DFT results

## Ti3TaMo8(001) slab (space group Immm, No. 71), slab thickness = 14.3 Å
hybrid DFT (HSE06) results
remark: doubtful: it includes the strain energy of another functional's geometry
surface energy: 4.0 J/m2

## NiSbTe (space group P213), (001) surface, 9.4 Å film
DFT-LDA results
remark: doubtful: it includes the strain energy of another functional's geometry
surface energy: 0.6 J/m2

## BaAl2S4 (space group P4/nbm), (100) surface, 11.5 Å film
SevenNet-l3i5+D3(BJ) (machine-learned potential) results
surface energy: 0.3 J/m2

## MgLa2Al(110) slab (space group Fm-3m, No. 225), slab thickness = 8.1 Å
DFT (PBEsol) results
surface energy: 0.9 J/m2